First-principles data

formula & space group & case & functional & electronic density of states near the Fermi level (within about 0.2 eV) [states/eV per atom] \\
\hline
TiNb4C4 & I4/m & - & HSE12s & 0.343 \\
Y2ZnAl & P4/mmm & (110) surface, t_film = 10.0 Å & WC & 0.955 \\
Mg5Ni & P4/mmm & (110) surface, t_film = 4.4 Å & PBEsol & 0.602 \\
BaRuP & P4/nmm & (101) surface, 11.2 Å film & optB88-vdW & 0.738 \\